Calculated properties

a-HfO2 with a surface OH coverage of 6.7 per nm², reaction C3H9Si* + H2O → C3H10OSi + H* at a full inhibitor layer of (dimethylamino)trimethylsilane (bound by SiMe3(NMe2) + H* → SiC3H9* + C2H7N; 2.5 per nm²), 1.19 nm² supercell, gas pressure 10 Pa
functional: transition-state theory on rev-vdW-DF2//r2SCAN+rVV10
remark: r2SCAN+rVV10 missed its lab check on layers' densities and losses; a higher saddle may lie on the way; one patch of a glass that a learned potential made; with estimated vibrations
log10 of the net rate per site in s⁻¹, ignoring competing reactions (150 °C): -9.5
log10 of the net rate per site in s⁻¹, ignoring competing reactions (250 °C): -7.6
log10 of the net rate per site in s⁻¹, ignoring competing reactions (350 °C): -6.3
log10 of the net rate per site in s⁻¹, ignoring competing reactions (450 °C): -5.4

diamond cubic Si [Fd-3m], Ag on Si's site next to interstitial H, charge +1, spin 1/2, about C1 symmetry, nucleus: Si with 4 Si at 2.36 to 2.37 Å, 3.76 Å from the atom with the most spin
functional: HSE06
remark: the isotropic part lacks core polarization
principal ²⁹Si hyperfine value (smallest in size): -13.8 MHz
principal ²⁹Si hyperfine value (middle in size): -14.4 MHz
principal ²⁹Si hyperfine value (largest in size): -28.0 MHz

Cl substituting for Ni at the metastable form of the coincidence interface of Si-terminated NiSi2(111) with O-terminated α-quartz SiO2(0001), areal solute density 1/0.88 nm⁻², commensurate 7:4 surface cells, θ = 19.1°, ε(SiO2) = 2.4%, 2.4%
functional: r2SCAN
remark: not checked against measurements; an idealized interface, with no sites tried inside the SiO2; the partner has distorted; the clean interface may be only metastable; a lower, rearranged form isn't counted; the solute relaxes over 1 Å off that site
segregation energy from a substitutional site in bulk NiSi2 (negative if bound) (most stable site): -5.67 eV

elementary step SiCl2* + * → SiCl* + Cl* on Mo(110)
functional: optB88-vdW//rev-vdW-DF2
remark: the same calculation in rev-vdW-DF2 missed its lab check; further bonds break past the saddle
activation barrier from the adsorbed reactant: 0.00 eV
energy of the transition state relative to the gas-phase reactant: -2.98 eV

amorphous In-Zn oxide (In:Zn = 1:5), O atom (bonded to 1 In and 3 Zn; 3.99 Å from the defect) at interstitial H (charge -1; as a hydroxyl; nearest metals In at 2.3 Å, Zn at 2.4 Å, Zn at 2.5 Å, Zn at 2.5 Å and Zn at 2.6 Å)
functional: r2SCAN
remark: not checked against measurements; a learned potential made the glass; metals trap two of the electrons, and in HSE06 such forms are almost never as stable as charge +1; without the cell's charged background, about 0.2 eV higher per unit of positive charge; with the core hole its sign may differ
initial-state O 1s binding-energy shift (relative to its element's mean in the defect-free film): -0.26 eV
initial-state O 1s binding-energy shift (relative to the same atom without the defect): 0.02 eV

gas-phase DEA pathway of Pt(CO)2 with Pt(CO)⁻ as the ionic fragment and CO as the neutral fragment
functional: r2SCAN-D4//ωB97X-D3(BJ)
remark: not checked against measurements
thermochemical threshold energy at 0 K: 1.02 eV

(011) twin boundary in monoclinic ZrO2
functional: PBEsol
remark: from thin grains and few k-points, so it can be tenths of an eV off; the two grains' band edges are offset, which narrows the gap; may depend on the cell's size
highest occupied level relative to the bulk valence band maximum: 0.05 eV
lowest empty level relative to the bulk conduction band minimum: 0.24 eV

sphalerite zinc(II) selenide, substitutional C on the Se site
functional: HSE06
distance from the C atom to its nearest neighbour, Zn (charge 0): 2.06 Å
displacement of the C atom from the lattice site (charge 0): 0.10 Å
distance from the C atom to its nearest neighbour, Zn (charge -1): 1.98 Å
displacement of the C atom from the lattice site (charge -1): 0.08 Å
distance from the C atom to its nearest neighbour, Zn (charge -2): 1.95 Å
displacement of the C atom from the lattice site (charge -2): 0.02 Å

alpha-gallium(III) nitride, substitutional Au on the Ga site, charge state +1, 3 unpaired electrons
functional: PBEsol (partly with r2SCAN force constants) + T-matrix
remark: not checked against measurements; the defect's scattering is probably a little low; a weak resonance can come from the cell's size; leaves out scattering by the defect's spin or reorientation; from a small supercell, whose images affect the defect strongly
resonant phonon-scattering frequency: 2.0 THz

densified amorphous SiO2, one Ar atom, at one cell's bottleneck, in a ring of 8 Si and 8 O atoms, centred 1.9 Å from the nearest atom of the undisturbed glass, closest contact Ar to O 2.49 Å
functional: r2SCAN+rVV10
remark: the glass is a bond-switching model
length of the hop over the barrier: 3.1 Å
largest net move of an atom of the glass in the hop over the barrier: 0.5 Å
barrier of that single hop from its shallower side (at coarser settings): 0.40 eV
barrier of that single hop from its deeper side (at coarser settings): 1.28 eV

Rb [Im-3m], r2SCAN structure
functional: r2SCAN + Boltzmann transport with a constant mean free path
remark: not checked against measurements
transverse orbital magnetoresistance Δρ/ρ (averaged over three axes, with field times mean free path at 100 T nm): 0.00 %
transverse orbital magnetoresistance Δρ/ρ (averaged over three axes, with field times mean free path at 1000 T nm): 0.013 %
longitudinal orbital magnetoresistance Δρ/ρ (averaged over three axes, with field times mean free path at 100 T nm): 0.00 %
longitudinal orbital magnetoresistance Δρ/ρ (averaged over three axes, with field times mean free path at 1000 T nm): 0.006 %

aqueous species Ru(OH)3(H2O)3⁺, triplet state, octahedral geometry
functional: B3LYP-D4/C-PCM with 12 explicit outer waters
mean bond length from Ru to hydroxide: 1.931 Å
mean bond length from Ru to water: 2.085 Å
mean number of hydrogen bonds donated to the outer waters: 8
mean number of hydrogen bonds accepted from the outer waters: 4

4H-carborundum [P6_3mc], Fe in an interstitial position, spin state with total moment 0 μB for defect charge +2 and 1 μB for defect charge +1, metastable form of the defect at charge +1
functional: HISS
remark: a lower electronic state was found; from an extrapolated curve; such barriers missed their lab check, and real ones can be far lower
classical capture barrier from the configuration-coordinate curves (electron capture at charge +2): 2.04 eV

elementary step CHCO* + * → CHC* + O* on Cu(111)
functional: optB88-vdW//rev-vdW-DF2
remark: not checked against measurements
reaction energy (each species adsorbed separately): 1.01 eV

gas-phase reaction GeCl3(StBu) → GeCl3 + StBu
functional: ωB97M-V//PBE0-D3(BJ)
remark: not checked against measurements
bond dissociation enthalpy at 298 K: 296.9 kJ/mol
Gibbs energy of reaction at 298 K and 1 bar: 242 kJ/mol
Gibbs energy of reaction at 500 K and 1 bar: 202 kJ/mol
Gibbs energy of reaction at 700 K and 1 bar: 163 kJ/mol

homogeneous gas-phase protolytic reaction between SiCl4 and CH3OH producing SiCl3OCH3 and HCl
functional: ωB97M-V//ωB97X-D3(BJ)
remark: this method missed its lab check on activation energies
activation enthalpy at 298 K (from separated reactants, singlet path): 64.7 kJ/mol